DFT results

a-SiO$_{2}$ with an OH site density of 4.1 sites/nm², reaction O-H* + MoCl5 → O-MoCl4* + HCl at a full inhibitor layer of CF3COOH (bound by CF3COOH + OH* → C2O2F3* + H2O; 3.4 per nm²), less one molecule per cell,, 1.45 nm² cell, gas at 10 Pa; transition-state theory on rev-vdW-DF2//r2SCAN+rVV10 (remark: not checked against measurements; one patch of a glass that a learned potential made; the slab has a lower form; with estimated vibrations); Arrhenius activation energy of the reaction from the adsorbed state (400 °C) 0.98 eV; log10 of the rate constant of the reaction from the adsorbed state in s⁻¹ (400 °C) 4.5; log10 of the reverse rate constant in s⁻¹ (400 °C) 8.9; log10 of the reaction probability per collision (400 °C) -8.8
a-Si$_{3}$N$_{4}$ with 4.3 NH$_{2}$/nm² and 4.3 NH/nm², reaction N-H* + Ru(EtCp)2 → N-Ru(EtCp)* + EtCpH (Ru(EtCp)2 = bis(ethylcyclopentadienyl)ruthenium) at a full inhibitor layer of pivalic acid (bound by tBuCOOH + NH2* → C5H9O2* + NH3; 3.4 per nm²), less one molecule per cell,, 1.16 nm² cell, gas at 10 Pa; transition-state theory on optB88-vdW//r2SCAN+rVV10 (remark: not checked against measurements; a higher saddle may lie on the way; its edge-sharing tetrahedra may be unusually reactive; one patch of a glass that a learned potential made; the slab has a lower form; with estimated vibrations); Arrhenius activation energy of the reaction from the adsorbed state (250 °C) 3.97 eV; log10 of the rate constant of the reaction from the adsorbed state in s⁻¹ (250 °C) -25.4; log10 of the reverse rate constant in s⁻¹ (250 °C) 8.3; log10 of the reaction probability per collision (250 °C) -34.0